## tetragonal (P42/nmc) HfO2 with Zr on 25% of the cation sites, with the dopants filling adjacent cation planes in turn, normal to the polar phase's c axis, stress-free, Hf24Zr8O64 cell
HSE06 on r2SCAN+rVV10 geometries results
calculated energy gap (counting any defect levels): 6.12 eV

## AlN, layered hexagonal, buckling suppressed by constraint, In dopant on 33.3% of cation sites, -1% biaxial strain relative to the wurtzite phase's (0001) plane, one Al₃₂In₁₆N₄₈ SQS cell
HSE06 on r2SCAN+rVV10 geometries results
remark: this method missed its lab check
calculated energy gap (counting any defect levels): 3.11 eV

## C-substituted Pca2₁ Hf₀.₅Zr₀.₅O₂, 3.12% of cation sites, 0 GPa, one Zr₁₆Hf₁₅CO₆₄ quasirandom supercell, spatially uniform +P to −P switching, tetragonal pathway
HSE06 on r2SCAN+rVV10 geometries results
remark: the tetragonal structure is distorted
calculated energy gap (at the transition state): 5.81 eV

## (100) 180° domain wall in orthorhombic Pca21 HfO₂, with the tetragonal pattern reversed and the polar layers in register, strained across the polar axis by +1.5% along a and 0% along b
r2SCAN+rVV10 results
remark: not checked against measurements
calculated energy gap (of a single domain, on the supercell's k-mesh): 4.98 eV
calculated energy gap (with the walls, on the supercell's k-mesh): 4.67 eV
valence-band offset relative to a single domain: 0.23 eV
conduction band edge relative to a single domain's: -0.08 eV

## Si-substituted wurtzite Al₀.₆₇Sc₀.₃₃N (cation-site fraction 6.25%) with compensating cation vacancies (cation-site fraction 2.08%), zero pressure, one Al₂₈Sc₁₆Si₃N₄₈ SQS
HSE06 on r2SCAN+rVV10 geometries results
remark: this method missed its lab check
calculated energy gap (counting any defect levels): 3.70 eV

## monoclinic P21/c Hf₀.₅Zr₀.₅O₂ with 6.25% cation-site Y doping and 1.56% of O sites vacant for charge compensation, epitaxial constraint: polar phase (001), biaxial strain -2%, orientation of lowest energy for this phase, 1 SQS, Hf₁₅Zr₁₅Y₂O₆₃
HSE06 on r2SCAN+rVV10 geometries results
remark: not checked against measurements
calculated energy gap (counting any defect levels): 5.27 eV

## tetragonal HfO₂ (P42/nmc) with cation sites 6.25% occupied by La and O sites 1.56% vacant for compensation and 3.12% vacant uncompensated, zero pressure, one Hf₃₀La₂O₆₁ SQS
HSE06 hybrid DFT results
remark: not checked against measurements; the tetragonal cell is distorted, and is tetragonal only on average
calculated energy gap (counting any defect levels): 1.80 eV

## Ruddlesden-Popper Sr5Ti4O13, (001) film at +3% biaxial strain, space group Cmc21
DD-PBE0 on r2SCAN+rVV10 geometries results
remark: not checked against measurements
calculated energy gap: 3.94 eV

## polar orthorhombic (Pca21) Hf0.5Zr0.5O2 with Ce on 6.25% of the cation sites, (111) film at -1% biaxial strain, one quasi-random Hf15Zr15Ce2O64 cell
DFT-LDA results
remark: not checked against measurements
calculated energy gap (counting any defect levels): 2.19 eV

## Y,Ce-codoped polar orthorhombic (Pca2_1) HfO₂ with Y on 6.25% and Ce on 3.12% of the cation sites and compensating vacancies on 1.56% of the O sites, zero pressure, one Hf₂₉Y₂CeO₆₃ SQS
DFT-LDA results
remark: not checked against measurements
calculated energy gap (counting any defect levels): 1.80 eV

## perovskite SrTiO3 with 2 Ta for Ti and 1 Sr vacancy in 8 formula units, lowest arrangement found, stress-free, space group P2
r2SCAN+rVV10 results
remark: not checked against measurements
calculated energy gap: 2.37 eV

## t-phase Hf₀.₅Zr₀.₅O₂ (P42/nmc) doped with 12.5% La (cation-site basis) and 6.25% F (anion-site basis), zero pressure, one Hf₁₄Zr₁₄La₄O₆₀F₄ SQS
r2SCAN+rVV10 results
remark: not checked against measurements; the tetragonal cell is distorted, and is tetragonal only on average
calculated energy gap (counting any defect levels): 4.54 eV